DFT results

1. AgCoIO₆ (space group No. 5): r²SCAN average Bader volume per Ag atom 15.6 Å3, average Bader volume per Co atom 7.0 Å3, average Bader volume per I atom 8.9 Å3, average Bader volume per O atom 12.3 Å3
2. HfNbCu (space group No. 129): r²SCAN average Bader volume per Hf atom 16.0 Å3, average Bader volume per Nb atom 19.2 Å3, average Bader volume per Cu atom 16.2 Å3
3. NiRh5Pt6 (space group Immm): r²SCAN average Bader volume per Ni atom 10.1 Å3, average Bader volume per Rh atom 13.5 Å3, average Bader volume per Pt atom 15.8 Å3
4. Pd2SnGe (space group Pmc21): r²SCAN average Bader volume per Pd atom 18.2 Å3, average Bader volume per Sn atom 18.5 Å3, average Bader volume per Ge atom 16.7 Å3
5. ZrNiIn (space group No. 51): r²SCAN average Bader volume per Zr atom 15.1 Å3, average Bader volume per Ni atom 16.9 Å3, average Bader volume per In atom 21.6 Å3
6. Ba4LaTiNb3O15 (space group P3m1): r²SCAN average Bader volume per Ba atom 20.8 Å3, average Bader volume per La atom 19.5 Å3, average Bader volume per Ti atom 7.1 Å3, average Bader volume per Nb atom 9.0 Å3, average Bader volume per O atom 12.8 Å3
7. ZrNb₃Zn₈ (space group No. 156): r²SCAN average Bader volume per Zr atom 15.2 Å3, average Bader volume per Nb atom 17.3 Å3, average Bader volume per Zn atom 14.4 Å3
8. Ba₂ZnGe₂ (space group No. 12): r²SCAN average Bader volume per Ba atom 28.8 Å3, average Bader volume per Zn atom 20.8 Å3, average Bader volume per Ge atom 31.8 Å3
9. SrCu3Ag2 (space group P6/mmm): r²SCAN average Bader volume per Sr atom 18.4 Å3, average Bader volume per Cu atom 16.9 Å3, average Bader volume per Ag atom 19.7 Å3
10. Sc₆In₅Ga (space group No. 65): r²SCAN average Bader volume per Sc atom 13.6 Å3, average Bader volume per In atom 30.3 Å3, average Bader volume per Ga atom 27.2 Å3
11. YZrP₂ (space group No. 123): r²SCAN average Bader volume per Y atom 14.0 Å3, average Bader volume per Zr atom 14.6 Å3, average Bader volume per P atom 26.6 Å3
12. InGaCr2O6 (space group R3): r2SCAN+U average Bader volume per In atom 11.5 Å3, average Bader volume per Ga atom 7.4 Å3, average Bader volume per Cr atom 7.8 Å3, average Bader volume per O atom 11.6 Å3